DFT results

At the DD-PBE0 on HSE06 geometries level, a complex of B replacing Si and O replacing C (B(Si)–O(C)) in 4H-SiC (4H polytype, charge 0, spin 1/2, on the hexagonal site of C and the quasi-cubic site of Si, about Cs symmetry, nucleus: Si with 1 O at 1.85 Å and 3 C at 1.85 to 1.86 Å, 3.6 Å from the atom with the most spin, mean of 2 alike) (remark: rough, as it's sensitive to the k-mesh; the isotropic part lacks core polarization) shows a ²⁹Si isotropic hyperfine coupling constant of -20.4 MHz and a silicon-29 dipolar hyperfine coupling constant (A∥ − A_iso)/2 of -4.17 MHz.
At the harmonic transition-state theory on RPBE//rev-vdW-DF2 level, the dissociation of Al(acac)* into Al* and acac* on Mo(321) (acac: acetylacetonate) (remark: the saddle has no imaginary mode on a rigid slab; DFT didn't follow the whole path) shows a log₁₀ of the forward rate constant kf (s⁻¹) at 200 °C of -0.2, a log₁₀ of the forward rate constant kf (s⁻¹) at 300 °C of 2.0, a log₁₀ of the forward rate constant kf (s⁻¹) at 400 °C of 3.6 and a log10 of the reverse rate coefficient in s⁻¹ per surface site at 300 °C, for unit coverages of the reacting species of 3.4.
According to r²SCAN on r²SCAN+rVV10 geometries, a surface Si atom (bonded to 4 Ni and Si, and to S of the adsorbate; level with the adsorbate-free surface's top heavy atom) beside reacted MeSH (split into CH3S (on Si) and H (on Si)) on clean NiSi(010) (Pnma setting, b the shortest axis) (surface concentration Γ = 0.89 nm⁻²) (remark: the thin slab distorts; the surface is metastable, as it has a lower form; other products may be lower) has an initial-state Bader charge of Si (no core hole) of 0.72 e and an atoms-in-molecules (AIM) charge on Si with the core vacancy present and its charge counted of -0.16 e.
At the ωB97M-V//r²SCAN+rVV10 level, the reaction LaCl* + F* + HCl(g) → LaCl2* + HF(g) at a top La atom (originally bonded to 9 F) on (0001) LaF3 (lateral cell area of 1.33 nm²) (remark: not checked against measurements) shows a reaction energy of ligand uptake of -0.17 eV.
According to rev-vdW-DF2, an ordered monolayer of the sulfonic acid C12H26O3S (R-SO3H → RSO3* + ½ H2, R = dodecyl) on bare W(110) surface (4.72 molecules per square nanometre, with 1 in the computational cell) (remark: this kind of calculation missed its lab check) has an adlayer thickness from the outermost atom of the uncoated surface to that of the adsorbates, disregarding hydrogen of 15.7 Å.
According to harmonic transition-state theory on RPBE//rev-vdW-DF2, the reaction Ru(PhEt)(chd)* + O* → Ru(chd)* + cyclo[C(CH2CH3)(O)CHCHCHCHCH]* on Ru(0001) precovered with 7.5 O per nm² (1.59 nm² cell, PhEt: ethylbenzene, chd: 1,3-cyclohexadiene) (remark: only an estimate, as no saddle converged; may be too fast, as any rise to the separated fragments isn't counted) has a log10 k_fwd (s⁻¹ per site, unit coverages) at 200 °C of -11.3, a log10 k_fwd (s⁻¹ per site, unit coverages) at 300 °C of -7.0 and a log10 k_fwd (s⁻¹ per site, unit coverages) at 400 °C of -4.0.
According to HSE06 + transition-state theory with a kT/h prefactor, host Al-O bond close to the interface of an amorphous Al2O3 film on amorphous InGa3Zn2O8 (1.9 Å into the amorphous Al2O3 from interface 1, total charge 0, reaction: Al-O + H2 → Al-H + H-O) (remark: one path at one site in one model; not checked against measurements) has a log10(kf/s⁻¹) with zero-point energy correction at 125 °C of 3.1 and a log10(kf/s⁻¹) with zero-point energy correction at 400 °C of 7.4.
At the r²SCAN+rVV10//rev-vdW-DF2 level, cyclo[C(CH2CH3)CH2CH2CHCH]* on Si-terminated NiSi2(111) (remark: the same calculation in rev-vdW-DF2 missed its lab check) shows an E_f (vs. CH4(g), H2(g)) of 5.80 eV.
According to HSE06, a Ga vacancy defect (Vac(Ga)) in zinc-blende GaAs (charge -1, spin 1, about C3v symmetry, nucleus: As with 4 Ga at 2.45 to 2.47 Å, 4.12 Å from the atom with the most spin, mean of 3 alike) (remark: probably depends on the cell's size) has an eQV_zz/h at the ⁷⁵As nucleus of 9.28 MHz, an asymmetry parameter of the electric-field-gradient (EFG) tensor of 0.31, a ∫(ρ↑ − ρ↓) dV over the atom's Voronoi cell of 0.030 electrons, a local s-channel spin population (PAW-sphere projection) of 0.001 electrons and a l = 1 component of the spin population in the atom's PAW sphere of 0.018 electrons.
According to r²SCAN+rVV10, the band of the antisymmetric Si-H stretch of SiH3 bonded to Si (2 modes per cell) at the reacting site after the step Si2H6(g) → SiH3* + SiH3* (at the two atoms of one dimer (bare Si and bare Ge)) on Si(001)-(2×1) surface terminated with hydrogen except at the reaction site (lateral cell size 2.4 nm²) (remark: the product may have lower forms) has a harmonic freq. (intensity-weighted avg.) of 2206 cm⁻¹, a Morse-estimated fundamental ν01 of 2128 cm⁻¹ and a vibrational wavenumber in the harmonic approximation with hydrogen exchanged for deuterium of 1593 cm⁻¹.
At the RPBE//r²SCAN+rVV10 level, the etch step (*O)Si(OH)3 + H2O(g) → *OH + Si(OH)4(g) (H2O breaking the last Si-O back bond; once the site has reacted with 2 H2O) on amorphous SiO2 with 4.1 OH per nm² (at the Si that starts bonded to O at 1.62, O at 1.63, O at 1.63 and O at 1.63 Å, whose 1.63 Å bond breaks, 1.45 nm² cell) (remark: r2SCAN+rVV10 missed its lab check on barriers; a higher saddle may lie on the way; one patch of a glass that a learned potential made; one site of one small amorphous model; the surface is metastable, as it has a lower form) shows an activation energy from the adsorbed state of 1.86 eV, a ΔE‡ measured from the separated reactants of 1.57 eV and a backward barrier from the surface-bound products of 0.98 eV.
At the RPBE//rev-vdW-DF2 level, IrH(PF3)(a) → IrH(a) + PF3(a), IrAl(110), Al/Ir termination (remark: only an estimate, as no saddle converged) shows a barrier height from the adsorbed reactant to the transition state of 1.29 eV.
According to r²SCAN + T-matrix and Boltzmann transport, B at the Zn position in ZnInGaO4 in R3m, rhombohedral (ordered structure, +1 charge state, defect concentration 1×10²⁰ cm⁻³, electron-phonon scattering neglected) (remark: this method missed its lab check on dopants that give free carriers; the defect's scattering is probably a little low; the real, disordered material conducts heat much less well) has an average defect scattering rate of 0.5 THz phonons from the force-constant difference alone of 0.022 ns⁻¹, an average defect scattering rate of 1 THz phonons from the force-constant difference alone of 0.43 ns⁻¹, an average defect scattering rate of 1.5 THz phonons from the force-constant difference alone of 3.4 ns⁻¹, an average defect scattering rate of 2 THz phonons from the force-constant difference alone of 34 ns⁻¹, an average defect scattering rate of 3 THz phonons from the force-constant difference alone of 75 ns⁻¹ and an average defect scattering rate of 4 THz phonons from the force-constant difference alone of 94 ns⁻¹.
At the r²SCAN level, an O atom (bonded to 4 In; 3.59 Å from the defect) at an O vacancy holding one H (charge +1; as H on metal; the missing O was bonded to 3 In and 1 Zn; nearest metals Zn at 1.9 Å, In at 2.2 Å, In at 2.4 Å, In at 2.6 Å and In at 3.5 Å) in amorphous indium gallium zinc oxide with an atomic ratio of In:Ga:Zn = 2:1:1 (remark: such values missed their lab check; a learned potential made the glass) shows a C_Q(¹⁷O) of 2.75 MHz and an EFG tensor asymmetry of 0.60.
At the r²SCAN on r²SCAN+rVV10 geometries level, an F atom (in F5Mo; bonded to Mo) of the adsorbed product of the step MoF6 → MoF5* + F* on bare Al(111) (coverage 0.91 per nm²) (remark: the product may have lower forms) shows an initial-state Bader charge of F (no core hole) of -0.62 e.
At the r²SCAN with HSE06 band edges level, Na on Pb's site in tetragonal PbTiO3 in P4mm (with the pure elements as reservoirs) (remark: not checked against measurements) shows a formation energy with the Fermi level at midgap of -1.16 eV and a most stable charge state with the Fermi level at midgap of -1 e.